First-principles data

At the RPBE//rev-vdW-DF2 level, COOH on Ir(111) with 3.9 preadsorbed CO per nm² (surface cell area 1.03 nm²) (remark: the same calculation in rev-vdW-DF2 missed its lab check on clean surfaces) shows a formation energy (against H2O(g), CH4(g) and H2(g)) of 2.27 eV and a change in adsorption energy from the clean surface (positive if weaker) of 0.37 eV.

According to r2SCAN+rVV10//rev-vdW-DF2, CH₂ on Rh(111) with 9.9 preadsorbed CO per nm² (surface cell area 1.01 nm²) (remark: the same calculation in rev-vdW-DF2 missed its lab check on clean surfaces; the slab's lower magnetic state isn't used) has a formation energy (against CH4(g) and H2(g)) of 1.06 eV and a change in adsorption energy from the clean surface (positive if weaker) of 0.45 eV.

At the RPBE//rev-vdW-DF2 level, CHCC on the Al/Cu-terminated η2-CuAl(001) surface, with a the longest and b the shortest cell axis (remark: the same calculation in rev-vdW-DF2 missed its lab check) shows a formation energy (against CH4(g) and H2(g)) of 5.69 eV.

At the r2SCAN+rVV10//rev-vdW-DF2 level, CHOH on chd-precovered Ru(0001) (1.9 chd/nm²) (1.59 nm² cell, chd: 1,3-cyclohexadiene) (remark: the same calculation in rev-vdW-DF2 missed its lab check on clean surfaces; an adsorbed state may be short-lived) shows a formation energy (against CH4(g), H2O(g) and H2(g)) of 1.30 eV.